Calculated properties

1. MnPtSb (space group P4/nmm): PBEsol volumetric mass density 10.44 g/cc, average nearest-neighbour interatomic distance 2.665 Å; vs expt.: MnPtSb (C1b, F-43m): density = 10.38 g/cm³ (slowly cooled from 850 C, ordered)
2. cubic Br6K2Sn, +1.6% biaxial strain parallel to (001): r²SCAN volumetric mass density 3.683 g/cc, average nearest-neighbour interatomic distance 2.871 Å, minimum first-shell coordination distance d_min of Br 2.608 Å, longest Br bond length in the first coordination shell 2.624 Å, strain perpendicular to the (001) plane -1.781 %; vs expt.: unstrained Br6K2Sn (phase not stated): density = 3.783 g/cm³
3. GaAl2Sb3 (space group Imm2): PBEsol volumetric mass density 4.652 g/cc, average nearest-neighbour interatomic distance 2.656 Å, a 4.352 Å, cell length b 13.05 Å, unit-cell edge length c 6.147 Å, average nearest-neighbor distance at the 4-coordinate Sb site 2.664 Å
4. Pb2MgH6 (space group I4/mmm): PBEsol volumetric mass density 6.936 g/cc, average nearest-neighbour interatomic distance 2.090 Å, a 4.137 Å
5. Sr2VTaO6 (space group P4/mmm): PBE volumetric mass density 6.514 g/cc, average nearest-neighbour interatomic distance 2.155 Å, a 5.670 Å, unit-cell edge length c 3.989 Å, average nearest-neighbor distance at the 6-coordinate Ta site 1.986 Å
6. PtSe8Ta2W (space group P3m1): PBE+D3(BJ) volumetric mass density 9.191 g/cc, average nearest-neighbour interatomic distance 2.566 Å, a 3.397 Å, unit-cell edge length c 24.81 Å, average nearest-neighbor distance at the 6-coordinate Pt site 2.542 Å
7. Mg3Bi2 (space group Pn-3m): PBE volumetric mass density 5.098 g/cc, average nearest-neighbour interatomic distance 2.961 Å, a 6.839 Å, average nearest-neighbor distance at the 4-coordinate Mg site 2.961 Å; vs expt.: Mg3Bi2 (P-3m1): density = 5.945 g/cm³ (298 K)
8. O6Sr2TiZr (space group Pmm2): PBE volumetric mass density 5.004 g/cc, average nearest-neighbour interatomic distance 2.087 Å, a 4.053 Å, cell length b 8.021 Å, unit-cell edge length c 4.189 Å, average nearest-neighbor distance at the 4-coordinate Sr site 2.668 Å
9. BrC2Sc3 (space group P-3m1): r²SCAN volumetric mass density 4.163 g/cc, average nearest-neighbour interatomic distance 2.386 Å, a 3.437 Å, unit-cell edge length c 9.310 Å, average nearest-neighbor distance at the 6-coordinate Br site 2.965 Å
10. FeInPd6 (space group P4/mmm): PBE volumetric mass density 10.75 g/cc, average nearest-neighbour interatomic distance 2.754 Å, a 3.981 Å, unit-cell edge length c 7.887 Å, average nearest-neighbor distance at the 12-coordinate In site 2.853 Å
11. CsHINa (space group P4mm): PBE volumetric mass density 3.089 g/cc, average nearest-neighbour interatomic distance 2.717 Å, a 4.428 Å, unit-cell edge length c 7.780 Å, average nearest-neighbor distance at the 4-coordinate Cs site 3.225 Å
12. CuSb2Sn (space group R3m): LDA volumetric mass density 6.284 g/cc, average nearest-neighbour interatomic distance 2.582 Å, a 4.241 Å, unit-cell edge length c 21.67 Å, average nearest-neighbor distance at the 4-coordinate Cu site 2.508 Å